Simulation summary

| crystal | space group | case | method | remark | photon energy at α = 1 × 10⁴ cm⁻¹ [eV] |
|---|---|---|---|---|---|
| LiCd7PdRh15O32 | Cm | gap: HSE06, wavelength: 589, thickness: 500 | r2SCAN with independent particles and HSE06's gap, where absorption reaches 1 per μm | - | 1.78 |
| hexagonal cesium cadmium phosphate (CsCdPO4) | #173 | gap: HSE06, wavelength: 589, thickness: 500 | r2SCAN+rVV10 with independent particles and HSE06's gap, where absorption reaches 1 per μm | by direct transitions alone, 0.88 eV above the indirect gap | 5.94 |
| rhombohedral F6InSc | #148 | gap: HSE06, wavelength: 589, thickness: 500 | r2SCAN+rVV10 with independent particles and HSE06's gap, where absorption reaches 1 per μm | by direct transitions alone, 0.18 eV above the indirect gap | 8.53 |
| tetragonal cadmium metaphosphate (CdP2O6) | #82 | gap: HSE06, wavelength: 589, thickness: 500 | r2SCAN with independent particles and HSE06's gap, where absorption reaches 1 per μm | - | 6.20 |
| magnesium oxide (MgO) | - | gap: G0W0, wavelength: 589, thickness: 500 | r2SCAN with independent particles and G0W0's gap, where absorption reaches 1 per μm | - | 8.12 |